1. KNaCu2TeSe (C2/m): DFT (r2SCAN) volume 24.0 Å³/atom
2. BaTiP2O8 (P-3m1): DFT (r2SCAN) (remark: doubtful) conduction-band effective mass 1.29 m_e
3. CaPt2GaSi (I4mm): PET-OMat-S (machine-learned potential) (remark: without LO-TO splitting) highest Γ-point phonon frequency 361 cm^-1
4. GaAl2BSb4 (Pmm2): DFT (PBEsol) (remark: doubtful: the gap is so narrow that the bands may be crossed or inverted) calculated Eg (direct) 0.122 eV
5. ZrSnO4 (Cmmm): rSCAN calculated Eg (direct) 2.814 eV
6. Ba2CuO2Br (R-3m): DFT (PBEsol) (remark: without LO-TO splitting) highest Γ-point phonon frequency 644 cm^-1
7. Au2Tl2I3Br5 (P1), +1.5% (001) biaxial strain: hybrid DFT (HSE06) calculated Eg (direct) 1.328 eV
8. Ti3Co2Cu (P4/mmm), +1.5% biaxial strain in the (001) plane: PET-OMat-S (machine-learned potential) volume 13.8 Å³/atom
9. BeMg2O3 (Imm2): DFT (PBEsol) minimum optical phonon frequency ω_min at the Γ point (imaginary modes negative) 204.9 cm^-1, relative permittivity εr (electronic contribution, averaged over directions) 3.152, long-wavelength index of refraction (isotropic average) 1.775
10. V2SSeTe2 (P3m1): rVV10 volume 23.1 Å³/atom
11. TiNiAg (I4mm): DFT (PBEsol) enthalpy of formation -0.21 eV atom⁻¹
12. RuPtGaGe (F-43m): DFT (r2SCAN) volume 14.4 Å³/atom